First-principles data

LiLaV2O7 [I-4m2] | PET-OMat-S (machine-learned potential) | mean atomic volume: 12.2 Å³ per atom
PdSeS [P21/c] | DFT-PBEsol | mean atomic volume: 20.2 Å³ per atom
FeBiI [Pmn21] | SevenNet-l3i5 (machine-learned potential) | mean atomic volume: 23.8 Å³ per atom
Fe3Co2Ni [P4/mmm] | DFT-PBE | mean atomic volume: 11.6 Å³ per atom